First-principles data

## Fr₂LuAgI₅Br in #107
OFR2 results
E_f: -1.51 eV atom⁻¹

## Cs6Au4BrCl in I4/mmm
DFT-r2SCAN results
E_f: -0.97 eV atom⁻¹

## RbLiO₂ in #194
RPA@r2SCAN results
E_f: -1.33 eV atom⁻¹

## Cd₃MgSe₄ in #121
DFT-HSE06 results
E_f: -0.93 eV atom⁻¹

## LaZn₃Al in #107
DFT-PBEsol results
E_f: -0.37 eV atom⁻¹

## Ta₂CoAl₃ in #166
MACE-MPA-0 (machine-learned potential) results
E_f: -0.41 eV atom⁻¹

## Al₂Si₂S₃O₃ in #1
r2SCAN+D3(BJ)-ATM results
remark: doubtful: it includes the strain energy of another functional's geometry
E_f: -1.85 eV atom⁻¹

## Rb₂LiAlH₆ in #164
PET-MAD-S 1.6 (machine-learned potential) results
E_f: -0.34 eV atom⁻¹